DFT results

With PET-OMat-S (machine-learned potential), we obtain for Mn2Fe2CoNi3 [No. 99] a min. optical phonon freq. at Γ (imag. as negative) of 84.51 1/cm.

Calculations on high quartz (SiO2) ([0001] axis strained uniaxially by -0.5%) with GGA-PBE (remark: doubtful) yield a min. optical phonon freq. at Γ (imag. as negative) of -39.20 1/cm.

With PBE+D3(BJ), we obtain for InS [No. 12] (fixed InSe cell) a min. optical phonon freq. at Γ (imag. as negative) of 64.90 1/cm.

With PET-MAD-S 1.6+D3(BJ) (machine-learned potential), we obtain for CdZnAsI [No. 160] a min. optical phonon freq. at Γ (imag. as negative) of 42.61 1/cm.

Calculations on wurtzite HgS with optB88-vdW yield a min. optical phonon freq. at Γ (imag. as negative) of 13.83 1/cm.

Calculations on Ag2NiSn [Pm] with GGA-PBEsol yield a min. optical phonon freq. at Γ (imag. as negative) of 41.85 1/cm.

With MEAM (force field), we obtain for fluorite-type PtAl2 [Fm-3m] (+1% biaxial strain in the (001) plane) a min. optical phonon freq. at Γ (imag. as negative) of 337.6 1/cm.

Calculations on Zr4Nb2C3N3 [No. 164] with PET-OMat-S (machine-learned potential) yield a min. optical phonon freq. at Γ (imag. as negative) of 87.42 1/cm.

With rev-vdW-DF2, we obtain for tetragonal WSi2 [No. 139] ([100] axis strained uniaxially by -1%) a min. optical phonon freq. at Γ (imag. as negative) of 255.3 1/cm.

With PET-OMAD-S (machine-learned potential), we obtain for InAl2 [No. 139] a min. optical phonon freq. at Γ (imag. as negative) of 35.39 1/cm.

With PET-MAD-S 1.6 (machine-learned potential), we obtain for ZnPbSSe [No. 160] a min. optical phonon freq. at Γ (imag. as negative) of 33.94 1/cm.

Calculations on GeSiO4 [No. 65] with rigid-ion Morse (force field) yield a min. optical phonon freq. at Γ (imag. as negative) of 189.3 1/cm.

Calculations on layered α-LiAlO2 (biaxial ε∥ = +1%, (11-20) plane) with DFT-LDA yield a min. optical phonon freq. at Γ (imag. as negative) of 243.0 1/cm, an average electronic part of the relative permittivity of 3.085 and an orientationally averaged refractive index in the long-wavelength limit of 1.756. Measurements on unstrained LiAlO2 (phase not stated) find a refractive index of 1.606 (at 589 nm, along c).

With MACE-MPA-0 (machine-learned potential), we obtain for Ti7Cu3Al4 [P4mm] a min. optical phonon freq. at Γ (imag. as negative) of 52.79 1/cm.

Calculations on AlB2-type TaB2 [P6/mmm] with r2SCAN meta-GGA yield a min. optical phonon freq. at Γ (imag. as negative) of 411.4 1/cm.

Calculations on S [No. 152] with r2SCAN+D3(BJ) yield a min. optical phonon freq. at Γ (imag. as negative) of 117.0 1/cm.